r2SCAN+rVV10 run on ordered W0.4Mo0.6C in P-6m2, no. 187 finished: density of states within about 0.2 eV of the Fermi level = 0.176 states/eV per atom
MACE-MPA-0 (machine-learned potential) run on Heusler AlCo2Nb in Fm-3m, no. 225, +0.8% isotropic strain within the (001) plane finished: lowest optical phonon at the zone centre (negative if imaginary) = 150.3 cm⁻¹
GW (G₀W₀@HSE06) run on chalcopyrite CuInS2 in I-42d, +2% biaxial strain in the (001) plane finished: calculated band gap = 0.99 eV [measured: unstrained CuInS2 (chalcopyrite, I-42d): band gap = 1.55 eV]
SevenNet-0 (machine-learned potential) run on Ba2F2OSe2V2 in I4/mmm, no. 139, uniaxial strain ε = +1.5% along [100] (remark: not the ground state) finished: energy relative to the unstrained cell = 0.917 meV/atom, uniaxial stress, positive in tension = 0.948 GPa
PET-OMAD-S (machine-learned potential) run on La4Sc2O9 in P3m1 (remark: doubtful: it relaxed to a cell whose proportions differ from the given one's by over 8%) finished: volume = 14.7 Å³ per atom
DFT-r2SCAN run on Cu2LuO2ScTe2 in P4mm, no. 99 (remark: without LO-TO splitting) finished: top optical phonon = 519 cm⁻¹
PBEsol+DMFT run on FeNaS4Ti in Cm, no. 8, at p = 2.5 GPa finished: largest lasting moment of a d shell in the paramagnet = 0.851 μB, largest instantaneous moment of a d shell = 1.691 μB, mass enhancement of the quasiparticles = 2.261
vdW-DF run on PdSrZn in P-6m2, no. 187 finished: volume = 25.8 Å³ per atom
DFT-PBEsol run on BaIn5Pt in P4/mmm, no. 123 finished: density of states within about 0.2 eV of the Fermi level = 0.380 states/eV per atom, shear modulus (Hill average) = 32.05 GPa, Young's modulus (Hill average) = 80.91 GPa, elastic constant C11 = 112.7 GPa, elastic constant C12 = 29.06 GPa, elastic constant C13 = 34.70 GPa
HSE12 run on Si2Sn in I-4m2, no. 119 finished: calculated smallest direct gap = 1.058 eV
DFT-r2SCAN run on Hg2MgTe4Zn in P-4m2, no. 115 finished: energy of formation = -0.49 eV per atom
DFT-HSE06 run on Nb3Co2In3 in P-62m finished: net moment = 0.31 μB per atom